Simulation summary

formula & case & functional & remark & result \\
\hline
reaction Ir(Me-amd)(CO)2* → Ir(Me-amd)(CO)* + CO* on Ir(111) precovered with 5.0 C2H5 per nm² & 1.61 nm² cell, Me-amd: N,N'-dimethylacetamidinate & r²SCAN+rVV10//rev-vdW-DF2 & the same calculation in rev-vdW-DF2 missed its lab check on clean surfaces' barriers & activation barrier from the adsorbed reactant 0.34 eV; energy of the transition state relative to the gas-phase reactant -1.63 eV; energy of the transition state less that on the clean surface, both relative to the gas 2.37 eV \\
amorphous In-Ga-Zn-O (In:Ga:Zn = 4:1:1) & O atom (bonded to 2 In and 2 Ga; 3.68 Å from the defect) at an O vacancy with one H 2.9 Å away (charge -1; as H on metal; the missing O was bonded to 3 In and 1 Zn; the metals nearest to the vacant site are In at 1.9 Å, In at 2.1 Å, Zn at 2.2 Å, In at 2.2 Å and In at 3.6 Å) & HSE06 on r²SCAN geometries & such values missed their lab check; a learned potential made the glass; it may ionize in a larger cell; metals trap two of the electrons, and in HSE06 such forms are almost never as stable as charge +1 & quadrupole coupling C_Q of ¹⁷O -2.36 MHz \\